DFT results

DFT-r2SCAN predicts that the O atom (of those within 4 Å) whose 1s level changes most at an O vacancy (charge +2) in a-InGaZnO4 model prepared by cooling at 3 K/ps (remark: such values missed their lab check; a learned potential made the glass; some sites aren't minima in HSE06; some sites include a lasting rearrangement of the glass) has a 28-site mean of the magnitude of C_Q = eQV_zz/h for O-17 of 3.89 MHz, a minimum magnitude of the ¹⁷O quadrupolar coupling constant C_Q over 28 sites of 1.64 MHz, a ¹⁷O C_Q magnitude (max of 28 sites) of 6.91 MHz, a 1σ dispersion in the magnitude of C_Q (e²qQ/h) for ¹⁷O over 28 sites of 1.46 MHz, an average absolute ¹⁷O quadrupole coupling constant C_Q for the 3 sites where O is bonded to 2 In and 2 Ga of 2.33 MHz and a size of the quadrupole coupling C_Q of ¹⁷O (mean over the 3 sites where it's bonded to 2 In, 1 Ga and 1 Zn) of 2.49 MHz.